Simulation summary

Formula  Case  Functional  Remark  Isotropic ¹¹⁹Sn hyperfine coupling constant A_iso [MHz]  Anisotropic ¹¹⁹Sn hyperfine coupling constant b (A∥ = a + 2b) [MHz]
tetragonal rutile stannic oxide  substitutional Pd on the Sn site (PdSn), charge +1, spin 1/2, about C2v symmetry, nucleus: Sn with 6 O at 2.05 to 2.10 Å, 5.49 Å from the atom with the most spin, mean of 2 alike  r2SCAN on HSE06 geometries  the isotropic part lacks core polarization  40.6  1.28